r²SCAN run on wurtzite GaN [P63mc], nearest-neighbor N_i–Sc_Ga pair, total magnetic moment 1 μB for q = +2 and 2 μB for q = +1 (remark: the carrier changes its orbital on the way; one charge would lose its carrier to a band; such barriers missed their lab check, and real ones can be far lower) finished: classical h⁺ capture barrier (CCD curve crossing, q_initial = +1) = 0.33 eV
r²SCAN run on beta-Ga2O3, Mo_Ga center, at the Ga site with 6 O neighbors (average distance 2.00 Å), spin moment 1 μB in the +2 charge state and 2 μB in the +1 charge state (remark: from an extrapolated curve; such barriers missed their lab check, and real ones can be far lower) finished: classical thermal barrier for electron capture from the 1D configuration-coordinate model, starting charge state +2 = 0.14 eV
DD-r2SCAN run on β-Si3N4, nearest-neighbor O_N–Al_Si pair, at the N site with 3 Si neighbors (average distance 1.73 Å), spin moment 0 μB in the 0 charge state and 1 μB in the -1 charge state (remark: one charge is never the lowest (negative U); one vibration describes it poorly; from an extrapolated curve; such barriers missed their lab check, and real ones can be far lower) finished: classical thermal barrier for electron capture from the 1D configuration-coordinate model, starting charge state 0 = 0.50 eV, Marcus-theory energy barrier to electron capture, initial charge 0 = 0.28 eV, Marcus activation energy for hole capture by the defect in charge state -1 = 0.68 eV
DD-r2SCAN run on HfZrO4 [Pc], Sr on Hf's site, net spin 1 μB at charge +1 and 0 μB at charge 0 (remark: the same atoms are lower as another defect; such barriers missed their lab check, and real ones can be far lower) finished: classical thermal barrier for electron capture from the 1D configuration-coordinate model, starting charge state +1 = 2.41 eV